First-principles data

hexagonal Sc₃Ru₂IrAl₃ (P6̄2m), (101̄0) facet, 17.6 Å film by DFT (LDA) (remark: doubtful: it includes the strain energy of another functional's geometry) => surface energy σ 1.79 J/m2
rhombohedral Mg₅In (R32), (101̄0) facet, 7.9 Å film by hybrid DFT (HSE06) (remark: doubtful: it includes the strain energy of another functional's geometry) => surface energy σ 0.71 J/m2
tetragonal AcOCl (P4/nmm), (1 0 0) facet, 8.4 Å film by DFT (PBEsol) => surface energy σ 0.71 J/m2
rhombohedral InTeS₂ (R3̄m), (101̄0) facet, 10.9 Å film by DFT (r2SCAN) => surface energy σ 0.34 J/m2